First-principles data

According to r²SCAN, monoclinic ordered ZnTe0.5S0.5 (Cm) has a LTC in the direction of easiest heat flow at room temperature from the phonon Boltzmann equation at the r2SCAN level of 12.24 W/mK.

At the Boltzmann equation in r²SCAN+U level, rhombohedral LiMoO2 (R-3m) (temperature: 300) shows a mean relative phonon linewidth at room temperature (BTE, r2SCAN+U) of 3.65 % and a coherence fraction κ_C/κ_L at room temperature (r2SCAN+U, BTE) of 4.45 %.